formula & space group & system & method & density of states N(E) averaged over approximately EF ± 0.2 eV [states/eV per atom] & spin polarisation in the vicinity of the Fermi level [%] & highest spin magnetic moment among all atomic sites [Bohr magnetons] \\
\hline
Fe3Sn & P63/mmc & (0001) surface, 8.5 Å film & DFT (r2SCAN) & 0.807 & -58.53 & 2.812 \\